DFT results

Compound	System	Method	Remark	Migration barrier at a hydrostatic volume change of +1.5% [eV]	Migration barrier at +2% biaxial strain in the (001) plane [eV]	Migration barrier at -1% strain under uniaxial stress along [100] in the most favourable orientation [eV]
wurtzite GaN	diffusion of interstitial Pd, path: the lowest for long-range travel within one plane, charge 0	r²SCAN	not checked against measurements	0.695	0.820	0.677